Calculated properties

PBEsol on HSE06 geometries predicts that a Si dangling bond (backed by three Si, a centre of the Pb family) (charge 0; spin moment 1 μB; 0.8 Å into the Si from the interface; nearest its centre are Si at 0.0 Å, Si at 2.3 Å and Si at 2.3 Å) in a stack of SiO2 on Si(111) (remark: atoms' shifts narrowly missed their lab check; one small model of the interface) has an initial-state Si 2p binding energy shift due to the defect, for a single atom 4.0 Å from the defect centre of 0.01 eV, an average initial-state O 1s BE shift due to the defect for 2 atoms 4.1 Å from its center of -0.01 eV and an initial-state O 1s binding energy shift due to the defect, for a single atom 4.2 Å from the defect centre of -0.01 eV.